Calculated properties

freestanding HfO$_{2}$ membrane with (100) faces and 6 cation layers, derived from the polar oIII polymorph (Pca2_1), polar axis c, bare / r2SCAN+rVV10 (remark: the same calculation in HSE06 missed its lab check; the k-mesh can miss a band edge) / ionisation energy (from the bulk band edge, mean of both faces): 8.04 eV
a free-standing (-101) film of 3 cation layers cut from monoclinic (P21/c) Hf0.5Zr0.5O2, Hf and Zr in alternate planes, bare / HSE06 on r2SCAN+rVV10 geometries (remark: not checked against measurements; the film left that phase as it relaxed, and what it became depends on the search; the k-mesh can miss a band edge) / ionisation energy (mean of both faces): 7.88 eV / electron affinity (mean of both faces): 2.53 eV / theoretical band gap (counting any surface states): 5.36 eV
free-standing (112) slab of tetragonal (P42/nmc) ZrO$_{2}$ with 8 cation layers, indexed on a 3.6 × 3.6 × 5.2 Å cell, with 3 HCl taken up on each face per 37 Å² cell / one-shot HSE06 on r2SCAN+rVV10 orbitals and geometries (remark: not checked against measurements; it may have no barrier to the lower form; sensitive to the arrangement of H; only metastable; the k-mesh can miss a band edge) / ionisation energy (mean of both faces): 8.84 eV / electron affinity (mean of both faces): 3.65 eV / theoretical band gap (counting any surface states): 5.19 eV